DFT results

HSE06 gives Mg2Pb2SSe3 (P3m1) (on the lattice of Mg2Cd2SSe3) an average nearest-neighbor distance of 2.564 angstrom and an average Pb-site bond length (4 nearest neighbors) of 2.774 angstrom.